intermetallic Ac₂PtZn₃ (Pmm2, orthorhombic) / DFT-r2SCAN / E_form: -0.64 eV atom⁻¹
nickel cobalt sulfide (Ni₃CoS₄) (P4̄3m, cubic) / DFT-r2SCAN / E_form: -0.41 eV atom⁻¹
intermetallic HfV₂Mn₃ (P4/mmm, tetragonal) / DFT-r2SCAN / E_form: -0.16 eV atom⁻¹
BaRhIrGe2 (I-4m2) / DFT-r2SCAN / E_form: -0.77 eV atom⁻¹
C₁₂H₉Cl₃N₂Sn (P1̄, triclinic) / r2SCAN+rVV10 / E_form: -0.10 eV atom⁻¹
Rb2AgEuCl6 (Fm-3m) / r2SCAN+rVV10 / E_form: -2.02 eV atom⁻¹
Sr₃Ga₂(SeO₃)₆ (R3̄c, rhombohedral) / DFT-r2SCAN / E_form: -1.70 eV atom⁻¹
intermetallic Pd₈In₂Bi (P4/mmm, tetragonal) / DFT-r2SCAN / E_form: -0.43 eV atom⁻¹